We ran r²SCAN+U on Sr7Cu8RhO16 (I4/mmm) (remark: the magnetic order is undecided) and found that its magnetic moment is 0.09 μB per atom.